According to PBEsol, the (11-20) surface of TiMoN2 (titanium molybdenum nitride) (space group P-6m2) (t_film = 5.7 Å) has a density of states within about 0.2 eV of the Fermi level of 0.723 states/eV per atom.
According to PBE, the (0 1 0) surface of PdSe2 (palladium selenide) (space group Pa-3) (t_film = 12.7 Å) has a density of states within about 0.2 eV of the Fermi level of 0.461 states/eV per atom.
According to LDA, the (11-20) surface of Ru-Ir compound RuIr (space group R-3m) (t_film = 6.7 Å) has a density of states within about 0.2 eV of the Fermi level of 1.340 states/eV per atom.
According to PBEsol, a film with its surfaces parallel to the (100) planes of OsSb2 (osmium antimonide) (roughly 9 Å in thickness, outermost Sb sites occupied by P) has a density of states within about 0.2 eV of the Fermi level of 0.548 states/eV per atom.
At the PBE level, Ni3Sn (space group P63/mmc) (remark: doubtful) shows a density of states within about 0.2 eV of the Fermi level of 0.585 states/eV per atom.
According to WC, the (1 1 1) surface of L12 AuAg3 (space group Pm-3m) (t_film = 4.8 Å) (remark: doubtful) has a density of states within about 0.2 eV of the Fermi level of 0.268 states/eV per atom.
At the WC level, the (0001) surface of hexagonal close-packed La (t_film = 9.1 Å) (remark: doubtful: the average over energy may be far from the value at the Fermi level itself, and can even change the other way) shows a density of states within about 0.2 eV of the Fermi level of 2.341 states/eV per atom.
At the r2SCAN level, Si3C (space group R3m) shows a density of states within about 0.2 eV of the Fermi level of 0.156 states/eV per atom and a mean Fermi velocity of 6.329 10⁵ m/s.
According to PBEsol, the (1 0 0) surface of Pd-Pt-Sn compound PdPtSn8 (space group C222) (t_film = 9.6 Å) has a density of states within about 0.2 eV of the Fermi level of 0.431 states/eV per atom.
At the LDA level, the (100) surface of ScCo2Si2 (space group I4/mmm) (3.7 Å film) shows a density of states within about 0.2 eV of the Fermi level of 0.892 states/eV per atom.
At the r2SCAN level, the (0001) surface of Mo-Ru compound MoRu3 (space group P6_3/mmc) (t_film = 12.9 Å) shows a density of states within about 0.2 eV of the Fermi level of 0.888 states/eV per atom.
According to r2SCAN, the (111) surface of Au (space group Fm-3m) (9.6 Å film) has a density of states within about 0.2 eV of the Fermi level of 0.294 states/eV per atom.
According to AM05, the (1 0 0) surface of ZrVSi (zirconium vanadium silicide) (space group P4/nmm) (t_film = 11.1 Å) has a density of states within about 0.2 eV of the Fermi level of 0.751 states/eV per atom.
According to revPBE, the (0001) surface of Ge (space group P6_3/mmc) (t_film = 17.4 Å) has a density of states within about 0.2 eV of the Fermi level of 0.376 states/eV per atom.
According to PBE+D3(BJ), HfTaTe4 (hafnium tantalum telluride) (space group P2/m) has a density of states within about 0.2 eV of the Fermi level of 0.492 states/eV per atom.
According to PBE+D3, the (11-20) surface of SnCd2Se2Te (space group P-3m1) (t_film = 6.3 Å) has a density of states within about 0.2 eV of the Fermi level of 0.391 states/eV per atom.
At the PBE level, the (3 1 1) surface of fcc Rh (t_film = 12.5 Å) shows a density of states within about 0.2 eV of the Fermi level of 1.520 states/eV per atom.
At the PBEsol level, the (110) surface of rock-salt TaC (space group Fm-3m) (7.9 Å film) shows a density of states within about 0.2 eV of the Fermi level of 0.463 states/eV per atom.
At the r2SCAN level, the (10-11) surface of Ir-Cd compound Ir4Cd (space group R-3m) (t_film = 4.7 Å) shows a density of states within about 0.2 eV of the Fermi level of 1.182 states/eV per atom.
At the r2SCAN+rVV10 level, the (0 1 0) surface of Nb4CN (space group P2_1/m) (t_film = 6.2 Å) shows a density of states within about 0.2 eV of the Fermi level of 0.778 states/eV per atom.
At the PBE+D3(BJ) level, a nanosheet of NbSSe (space group P-3m1) (layer number N = 1) shows a density of states within about 0.2 eV of the Fermi level of 0.907 states/eV per atom.
At the PBE+D3 level, a nanosheet of Sr2CuO2I2 (space group I4/mmm) (2-layer stack) (remark: doubtful) shows a density of states within about 0.2 eV of the Fermi level of 0.145 states/eV per atom.
According to MS2, the (1 0 0) surface of C54 TiGe2 (space group Fddd) (t_film = 7.5 Å) has a density of states within about 0.2 eV of the Fermi level of 0.770 states/eV per atom.
According to PBEsol, a film with its surfaces parallel to the (001) planes of PdAs2 (palladium arsenide) (roughly 9 Å in thickness, outermost As sites occupied by P) has a density of states within about 0.2 eV of the Fermi level of 0.277 states/eV per atom.